Q: What does r²SCAN give for monoclinic LiAgPb2S3 (No. 8)?
A: The lowest zone-centre optic mode frequency (negative when imaginary) is 37.77 1/cm, the average high-frequency dielectric constant is 8.456 and the static refractive index n(0) averaged over directions is 2.908.

Q: What does MACE-MPA-0 (machine-learned potential) give for CaSO3 (P21/c)?
A: The lowest zone-centre optic mode frequency (negative when imaginary) is 108.2 1/cm.

Q: What does GGA-PBEsol give for CoAl4Ni2Cu (P4mm)?
A: The lowest zone-centre optic mode frequency (negative when imaginary) is 115.2 1/cm.

Task: estimate the r2SCAN+D3(BJ) result for PAt3 (R-3).
Answer: lowest zone-centre optic mode frequency (negative when imaginary) 23.83 1/cm

Q: What does rVV10 give for C18H12Br4 (P-1)?
A: The lowest zone-centre optic mode frequency (negative when imaginary) is 32.23 1/cm.

Task: estimate the SevenNet-0 (machine-learned potential) result for ZrMn3Pd12 (P4/mmm).
Answer: lowest zone-centre optic mode frequency (negative when imaginary) 47.98 1/cm

Task: estimate the MACE-MPA-0 (machine-learned potential) result for tetragonal Nb2MoPt (No. 123).
Answer: lowest zone-centre optic mode frequency (negative when imaginary) 68.64 1/cm

Task: estimate the SOGGA result for tetragonal PbCdSe2 (No. 122).
Answer: lowest zone-centre optic mode frequency (negative when imaginary) 24.46 1/cm